{"compound": "Y4Cu3Al", "space_group": "Pmm2", "method": "r2SCAN", "resistivity–mean free path product along the worst axis [×10⁻¹⁶ Ω m²]": 46.8, "degree of transport spin polarisation [%]": -15}
{"compound": "tetragonal TaCo4Al3", "space_group": "I4/mmm", "method": "r2SCAN + spin-orbit coupling", "Ta orbital magnetic moment (spin quantization axis along c) [μ_B]": 0.016, "Co orbital magnetic moment (spin quantization axis along c) [μ_B]": 0.020, "orbital moment of Ta for a-axis magnetisation [μ_B]": 0.012}
{"compound": "AgIr2F11", "space_group": "I4/mcm", "method": "r2SCAN", "iridium electric field gradient (Vzz) [×10²¹ V/m²]": 0.74, "iridium electric field gradient (EFG) asymmetry parameter": 0.30, "Ir NQCC (absolute value) [MHz]": 14.6, "highest ν_NQR(Ir) [MHz]": 7.39}
{"compound": "tetragonal HfZrAgAu", "space_group": "P4mm", "method": "r2SCAN", "gold electric field gradient (Vzz) [×10²¹ V/m²]": -19.0, "gold electric field gradient (EFG) asymmetry parameter": 0.00}